Simulation summary

## amorphous Si3N4 with 4.3 F and 4.3 NH per nm², band of the N-H stretch of hydrogen-bonded NH bonded to two Si (one mode per cell), 1.2 nm² cell
r2SCAN+rVV10 results
remark: not checked against measurements; one small patch, and a learned potential made the glass
infrared intensity (per cell, field normal to the surface): 11 km/mol

## Au-In-Ga compound Au2InGa2 [#194], averaged over orientations, single crystal with fully diffuse surfaces
r2SCAN + spin-orbit coupling + a Boltzmann size-effect model results
remark: not checked against measurements; its bulk resistivity comes from a calculation that missed its lab check
thin-film resistivity at 295 K (5 nm thick): 30.0 μΩ cm
thin-film resistivity at 295 K (10 nm thick): 22.7 μΩ cm
thin-film resistivity at 295 K (20 nm thick): 18.8 μΩ cm
thin-film resistivity at 295 K (50 nm thick): 16.5 μΩ cm

## the reaction CCHCHCHCCH2CH2CHO* + O* → CCHCHCHCCH2CH2CO* + OH* on Rh(111)
RPBE//rev-vdW-DF2 results
activation barrier from the separately adsorbed reactants: 0.90 eV

## Ru at the Σ9 (114)[1-10] symmetric tilt grain boundary in bcc Mo, substituting for Mo 2.6 Å from the boundary plane, one solute atom per 0.84 nm²
r2SCAN results
remark: this method missed its lab check
segregation energy from a substitutional site in bulk Mo (negative if bound): -0.30 eV

## gas-phase dissociative electron attachment e⁻ + Si(tBu)Cl2 → Si(tBu)Cl⁻ + Cl
PBE0-D3(BJ)//ωB97X-D3(BJ) results
remark: not checked against measurements
thermochemical threshold energy at 0 K: 2.51 eV

## gas-phase reaction Ru(tmm)(CO)2 + HOSiH2OSiH2OH → RuH(OSiH2OSiH2OH)(tmm)(CO)2, second reactant: a molecular model of a pair of neighbouring silanols; surface modeled: silica; tmm: trimethylenemethane
ωB97X-D3(BJ) results
remark: the pair has a much lower bound form, so the molecule may stay on the site instead; the new group bends back onto the metal, which a surface may not allow; a species has a lower, rearranged form; a species is a high-lying triplet, not what would really form
reaction entropy at 298 K and 1 bar: -181.8 J/(mol K)
zero-point contribution to the reaction enthalpy: -10.5 kJ/mol

## α-cristobalite SiO2(101) with 4.9 Si-CH3 per nm², C atom (in C4F6; bonded to 2 C and F) of reacted hexafluorobutadiene (turned into C5H3F6 (with CH3 from the slab, on Si)), coverage 0.61 per nm²
r2SCAN ΔSCF on r2SCAN+rVV10 geometries results
remark: its lab check passed, but had no case like this; other products may be lower
core-level C 1s binding energy (from the vacuum level of the adsorbate-free surface, calibrated to one measured line): 292.59 eV

## layer of H adatoms on the (10-15) surface of Ru, 1.35 nm² cell
rev-vdW-DF2 results
work function (17.7 per nm²): 5.49 eV
mean Bader charge per adsorbate (17.7 per nm²): -0.21 e
work function (20.7 per nm²): 5.38 eV
mean Bader charge per adsorbate (20.7 per nm²): -0.18 e
work function (23.6 per nm²): 5.14 eV
mean Bader charge per adsorbate (23.6 per nm²): -0.15 e

## hydroxylated monoclinic HfO2(-111) surface (2.3 terminal OH/nm², 2.3 bridging OH/nm²), surface O atom (bonded to 2 Hf, and to Zr of the adsorbate; accepting an H bond from O; 0.7 Å below the adsorbate-free surface's top heavy atom) beside reacted ZrCl4 (split into Cl3Zr (on Hf and O) and Cl (on Hf)), coverage 0.76 per nm²
HSE06 ΔSCF on r2SCAN+rVV10 geometries results
remark: its lab check passed, but had no case like this; other products may be lower
core-level O 1s binding energy (from the vacuum level of the adsorbate-free surface, calibrated to one measured line): 535.53 eV
core-level O 1s binding-energy shift (relative to the substrate's own line): 0.34 eV

## 2H-WS2 (P63/mmc) with 12.5% of the W atoms replaced by Nb (2.3×10²¹ cm⁻³), bulk layered crystal, periodic array of neutral dopants, at the undoped r2SCAN+rVV10 lattice, no spin-orbit coupling
TASK on r2SCAN+rVV10 geometries results
remark: not checked against measurements
Fermi level below the valence band edge (undoped host with as many holes in rigid bands): 0.754 eV
density of states at the Fermi level (undoped host with as many holes in rigid bands): 9.5e+21 per eV per cm³

## hydroxylated monoclinic ZrO2(-111), with 4.5 bridging OH per nm², C atom (in C6H18HfN3; bonded to 3 H and N; one of 6 alike) of the adsorbed product of the step O-H* + Hf(NMe2)4 → O-Hf(NMe2)3* + HNMe2, coverage 0.75 per nm²
PBEsol ΔSCF on r2SCAN+rVV10 geometries results
remark: not checked against measurements; the product may have lower forms
core-level C 1s binding-energy shift (relative to C bonded to 3 H and N in gaseous Hf(NMe2)4): -0.93 eV

## diamond cubic Si [Fd-3m], Ti on Si's site, charge -1, spin 1/2, about D2d symmetry, nucleus: Si with 4 Si at 2.34 to 2.36 Å, 5.98 Å from the atom with the most spin, mean of 8 alike
r2SCAN on HSE06 geometries results
remark: sensitive to the k-mesh
net spin on the atom (in its Voronoi cell): 0.004 electrons